According to r2SCAN meta-GGA, Zn$_3$GaAl$_3$ (space group P6$_3$/m) has an electronic density of states at the Fermi level N(E$_F$) of 0.33 per eV per atom.
According to r2SCAN meta-GGA, Hf$_2$Fe$_3$Si (space group P6$_3$/mmc) has an electronic density of states at the Fermi level N(E$_F$) of 0.35 per eV per atom.
According to r2SCAN meta-GGA, Pt$_3$Cu$_4$Au (space group I4/mmm) has an electronic density of states at the Fermi level N(E$_F$) of 0.36 per eV per atom.
At the r2SCAN meta-GGA level, Sr$_2$Pd$_6$Si (space group R$\bar{3}$m) shows an electronic density of states at the Fermi level N(E$_F$) of 0.23 per eV per atom.
According to r2SCAN meta-GGA, Ti5Ta2Rh (space group Fmm2) has an electronic density of states at the Fermi level N(E$_F$) of 1.28 per eV per atom.
According to r2SCAN meta-GGA, CaRh$_2$GaSi (space group I4mm) has an electronic density of states at the Fermi level N(E$_F$) of 0.38 per eV per atom.
According to r2SCAN meta-GGA, RuRh$_2$Al$_3$ (space group P4/mmm) has an electronic density of states at the Fermi level N(E$_F$) of 0.26 per eV per atom.
At the r2SCAN meta-GGA level, Rh$_4$PtGa (space group Cmmm) shows an electronic density of states at the Fermi level N(E$_F$) of 1.05 per eV per atom.
According to r2SCAN meta-GGA, Ta$_6$Ru$_5$Pd (space group Immm) has an electronic density of states at the Fermi level N(E$_F$) of 0.81 per eV per atom.
At the r2SCAN meta-GGA level, Ti$_5$Sn$_3$As (space group P6$_3$/mcm) shows an electronic density of states at the Fermi level N(E$_F$) of 0.51 per eV per atom.
According to r2SCAN meta-GGA, BaAu6Al2Sn2 (space group P-1) has an electronic density of states at the Fermi level N(E$_F$) of 0.33 per eV per atom.
At the r2SCAN+rVV10 level, Y$_5$Sn$_2$Bi$_2$ (space group Cmce) shows an electronic density of states at the Fermi level N(E$_F$) of 0.60 per eV per atom.
At the r2SCAN meta-GGA level, InGa$_4$Sn (space group P6/mmm) shows an electronic density of states at the Fermi level N(E$_F$) of 0.40 per eV per atom.
At the r2SCAN meta-GGA level, Nb3CoAl3Ge2 (space group P-62m) shows an electronic density of states at the Fermi level N(E$_F$) of 0.28 per eV per atom.
According to r2SCAN meta-GGA, Pd$_2$RhSi (space group Fmmm) has an electronic density of states at the Fermi level N(E$_F$) of 0.59 per eV per atom.
At the r2SCAN meta-GGA level, Gd$_8$Rh$_5$C$_{12}$ (space group C2/m) shows an electronic density of states at the Fermi level N(E$_F$) of 0.23 per eV per atom.